{"compound": "Ba2Cu3Al", "space_group": "Cm", "method": "PET-MAD-S 1.6 (machine-learned potential)", "remark": "without LO-TO splitting", "maximum zone-center phonon frequency (no LO-TO splitting) [cm^-1]": 276}